Task: estimate the DFT-LDA result for Zr3CaSr2O9 (Pm).
Answer: calculated minimum direct band gap 3.744 eV